{"formula": "Li2Pd3", "sg": "R-3m, no. 166", "xc": "r²SCAN", "magnetization M [Bohr magnetons per atom]": 0.0}